Simulation summary

DFT-LDA run on Sr₄Zn (space group I4/mmm) finished: electronic density of states near the Fermi level (within about 0.2 eV) = 0.948 states/eV per atom